Simulation summary

crystal & system & method & remark & log10 of the rate constant for desorption in s⁻¹ at 200 °C & log10 of the rate constant for desorption in s⁻¹ at 300 °C & log10 of the rate constant for desorption in s⁻¹ at 400 °C \\
\hline
surface-bound AlH2(CH2CHCH2) on aluminum-terminated NiAl(100) & - & detailed balance with unit sticking on r²SCAN+rVV10//rev-vdW-DF2 & the same calculation in rev-vdW-DF2 missed its lab check on binding energies; some starts fell apart, so it may be short-lived & -18.8 & -12.2 & -7.6 \\
Al(CH3CH(CH2)CH3)2(hfac) adsorbed on Al/Cu-terminated η2-CuAl(001) (axes b < c < a) & hfac: hexafluoroacetylacetonate & detailed balance with unit sticking on r²SCAN+rVV10//rev-vdW-DF2 & the same calculation in rev-vdW-DF2 missed its lab check on binding energies & -14.2 & -8.2 & -4.0 \\
RhCl3* on Rh(100) & - & detailed balance with unit sticking on optB88-vdW//rev-vdW-DF2 & the same calculation in rev-vdW-DF2 missed its lab check on binding energies; a pose with a barely broken bond is lower; some starts fell apart, so it may be short-lived & -35.0 & -25.7 & -19.2 \\
Si/Ti-terminated Ti5Si3(0001) with adsorbed SiI4 & - & detailed balance with unit sticking on r²SCAN+rVV10//rev-vdW-DF2 & the same calculation in rev-vdW-DF2 missed its lab check on binding energies; run without spin, with rev-vdW-DF2's change with spin added; the program warned about an electronic state; some starts fell apart, so it may be short-lived & -5.8 & -2.0 & 0.7 \\
AlH3(N(CH3)3)* on Pt(111) & - & detailed balance with unit sticking on r²SCAN+rVV10//rev-vdW-DF2 & the same calculation in rev-vdW-DF2 missed its lab check on binding energies & 9.0 & 10.1 & 10.9 \\
AlH(N(CH3)2)2 adsorbed on Al/Ru-terminated RuAl(110) & - & detailed balance with unit sticking on r²SCAN+rVV10//rev-vdW-DF2 & the same calculation in rev-vdW-DF2 missed its lab check on binding energies; the slab's lower magnetic state isn't used & -22.3 & -15.0 & -9.9 \\
Al(Me-amd)Cl2 adsorbed on Ni2Al3(10-11) with Al termination & Me-amd: N,N'-dimethylacetamidinate & detailed balance with unit sticking on r²SCAN+rVV10//rev-vdW-DF2 & the same calculation in rev-vdW-DF2 missed its lab check on binding energies & -8.6 & -3.3 & 0.3 \\
Zr(N(CH3)2)3Cp adsorbed on Si-terminated ZrSi2(021) (axes c < a < b) & - & detailed balance with unit sticking on optB88-vdW//rev-vdW-DF2 & the same calculation in rev-vdW-DF2 missed its lab check on binding energies & 5.7 & 8.3 & 10.1 \\
SiCl3OCH(CH2N(CH3)2)(CH3) on Ni/Si-terminated NiSi (010) in the b < a < c axis setting & - & detailed balance with unit sticking on optB88-vdW//rev-vdW-DF2 & the same calculation in rev-vdW-DF2 missed its lab check on binding energies; the surface itself rearranges & 4.1 & 6.6 & 8.3 \\
Al(C2H5)F2 adsorbate on D0₂₃-type ZrAl3(110), Al termination & - & detailed balance with unit sticking on r²SCAN+rVV10//rev-vdW-DF2 & the same calculation in rev-vdW-DF2 missed its lab check on binding energies & -6.3 & -2.1 & 0.8 \\
CH3NH2* on Al/Cu-terminated θ-CuAl2(101) & - & detailed balance with unit sticking on optB88-vdW//rev-vdW-DF2 & the same calculation in rev-vdW-DF2 missed its lab check on binding energies & 5.9 & 7.7 & 8.9 \\
Hacac adsorbed on Co/Si-terminated CoSi2(110) & Hacac: acetylacetone (enol) & detailed balance with unit sticking on r²SCAN+rVV10//rev-vdW-DF2 & the same calculation in rev-vdW-DF2 missed its lab check on binding energies & 0.1 & 3.7 & 6.1 \\
C2H4 adsorbed on the Si-terminated HfSi(210) surface (b < c < a) & - & detailed balance with unit sticking on r²SCAN+rVV10//rev-vdW-DF2 & the same calculation in rev-vdW-DF2 missed its lab check on binding energies & 6.6 & 8.1 & 9.1 \\
SiH3Br adsorbed on Si/Ti-terminated C54-TiSi2(131) (axes a < b < c) & - & detailed balance with unit sticking on RPBE//rev-vdW-DF2 & the same calculation in rev-vdW-DF2 missed its lab check on binding energies; some starts fell apart, so it may be short-lived & 8.7 & 10.0 & 10.9 \\